DFT results

At the r2SCAN molecular dynamics level, the recoil ejection of As from the surface of bare InAs(110) surface (1.57 nm² slab at 0 K, outermost As launched along the outward normal, 3 bonds to substrate In) (remark: not checked against measurements) shows a residual outward E_k of escaped As (est., E_recoil = 6.863 eV) of 0.58 eV and a residual outward E_k of escaped As (est., E_recoil = 7.364 eV) of 1.31 eV.